Computed values

Within HSE06, PtNi2Pb (I-4m2) is found to have a V/N of 14.6 Å³ per atom.
Within HSE06, Hf2GaSb3 (P-4m2) (at 1.5 GPa) is found to have a V/N of 21.7 Å³ per atom.
Within PET-OMat-S (machine-learned potential), AsNO (P-4) is found to have a V/N of 15.8 Å³ per atom.
Within PBEsol, CaLaZnCu (P3m1) is found to have a V/N of 25.3 Å³ per atom.
Ir2CuZn (P4mm) (-1.5% uniaxial strain along [100]) was studied in MACE-MPA-0 (machine-learned potential), where its V/N equals 13.6 Å³ per atom.
W3Ta (P4/mmm) was studied in LDA, where its V/N equals 15.8 Å³ per atom.
V4AlSnC2 (P-6m2) was studied in HSE06, where its V/N equals 12.3 Å³ per atom.
Within HSE06, LaCo4Al (Cmmm) is found to have a V/N of 16.7 Å³ per atom.